DFT results

Within GGA-PBEsol, the $\mathrm{Ti_{Sc}}$ defect in Sc$_{2}$C$_{3}$N$_{6}$ (space group R-3c) (1 of 8 replaced) is found to have a net spin moment of the cell of 1 μB and a largest spin moment on one atom of 0.678 μB.

Within GAM, the $\mathrm{Cd_{Pd}}$ defect (site 1 of 4) in CrPd$_{9}$Ag$_{2}$ intermetallic (space group P4/mmm) (1 of 18 replaced) (remark: not the ground state; doubtful) is found to have a net spin moment of the cell of 6.96 μB.

Al substituting for C in BaCN2 (space group R-3c) (1 in 12) was studied in r²SCAN, where its net spin moment of the cell equals 1 μB and its largest spin moment on one atom equals 0.296 μB.

The $\mathrm{Pb_{As}}$ defect (site 1 of 2) in Rb$_{2}$As$_{2}$SSe$_{3}$ (space group P1) (1 of 8 replaced) was studied in r²SCAN+rVV10, where its net spin moment of the cell equals 1 μB and its largest spin moment on one atom equals 0.190 μB.

The neutral $\mathrm{V_{Tl}}$ defect in thallium bismuth chloride (TlBi$_{2}$Cl$_{7}$) (space group P-1) (simulation box of 40 atoms) was studied in GGA-PBEsol, where its net spin moment of the cell equals 1 μB and its largest spin moment on one atom equals 0.252 μB.

Within GGA-PBEsol, Fe substituting for Mn in HMnOCl (space group Cmc21) (1 in 8) is found to have a net spin moment of the cell of 1 μB and a largest spin moment on one atom of 4.219 μB.

Within HSE, the $\mathrm{Mg_{Si}}$ defect in Ba$_{3}$SiO$_{5}$ (space group I4/mcm) (1 of 4 replaced) is found to have a net spin moment of the cell of 2 μB and a largest spin moment on one atom of 0.277 μB.

The $\mathrm{Cu_{Mg}}$ defect in magnesium mercury oxide (MgHgO$_{2}$) (space group R-3m) (1 of 13 replaced) was studied in PBEsol+U+D3, where its net spin moment of the cell equals 1 μB and its largest spin moment on one atom equals 0.618 μB.

Within r²SCAN+rVV10, the neutral $\mathrm{Ni_{Ge}}$ defect in nickel germanide (Ni$_{3}$Ge) (space group P6$_{3}$/mmc) (simulation box of 24 atoms) (remark: doubtful) is found to have a net spin moment of the cell of 3.306 μB.

Within GGA-PBEsol, the neutral $\mathrm{Vac_{O}}$ defect (site 1 of 2) in calcium vanadium oxide (Ca$_{2}$VO$_{3}$) (space group Immm) (simulation box of 36 atoms) is found to have a net spin moment of the cell of 0.000 μB and a largest spin moment on one atom of 2.195 μB.

The neutral $\mathrm{N_{i}}$ defect in Ti$_{3}$In intermetallic (space group Fm-3m) (simulation box of 32 atoms) was studied in r²SCAN+rVV10 (remark: doubtful), where its net spin moment of the cell equals 20.78 μB.

Within LDA, the neutral $\mathrm{V_{Sb}}$ defect in Ga$_{4}$P$_{3}$Sb (space group I-42m) (simulation box of 32 atoms) (remark: doubtful) is found to have a net spin moment of the cell of 0.000 μB and a largest spin moment on one atom of 0.000 μB.